{"compound": "Ga4AlN4As", "space_group": "I-4m2", "system": "under 5 GPa pressure", "method": "LDA", "volume [Å^3/atom]": 12.4}
{"compound": "ZrTiSi", "space_group": "I4/mmm", "system": "-1.2% biaxial strain in the (001) plane", "method": "PBEsol", "near-Fermi-level density of states (DOS, window half-width ≈ 0.2 eV) [states/eV per atom]": 0.818, "energy relative to the unstrained structure [meV/atom]": 4.563, "average in-plane normal stress (+ tensile, − compressive) [GPa]": -3.687}
{"compound": "FeMn3B2", "space_group": "Fmm2", "method": "HSE06", "remark": "without LO-TO splitting", "highest phonon wavenumber at q = 0 (without LO–TO splitting) [cm^-1]": 649}
{"compound": "Ni8Al3C", "space_group": "P422", "method": "PBEsol+SOC", "calculated band-gap energy [eV]": 0.00}